[DFT (PBEsol)] Ge(100)-(2×1), with one H on each dimer atom, band of the rock of CH3 bonded to Si (the highest in wavenumber of 3 such; 3 modes per cell) at the reacting site after the step Ge-H* + SiMe3(NMe2) → Ge-SiMe3* + HNMe2, 1.3 nm² cell (remark: not checked against measurements; the product may have lower forms; rough, from few k-points): infrared intensity (per cell, summed over both in-plane directions) = 250 km/mol